1. Cl diffusion along the symmetrical [11̄0] tilt boundary (Σ = 3, (112) boundary plane) in body-centred cubic W: DFT (PBEsol) (remark: the same calculation in r2SCAN missed its lab check; may depend on the cell's width) Em of the substitutional Cl–W vacancy pair along [11̄0] 2.81 eV